Calculated properties

crystal, system, functional, remark, "reaction energy ΔE for passivation with a reservoir of Br₂ molecules (Fermi level in the middle of the silicon band gap, negative when exothermic) [eV]", "ΔE_pass (from HBr, 1/2 H₂ released, E_F at Si midgap, negative if exothermic) [eV]"
SiO₂ on a Si(001) substrate (model #3), "Si dangling bond (backed by three Si, a centre of the Pb family) with added Br near the interface, in the silicon, 0.9 Å away from interface 1", HSE06, "one site in one model; the site was built around H, so may be tight; a lower structure may be missing; not checked against measurements", -1.99, -1.45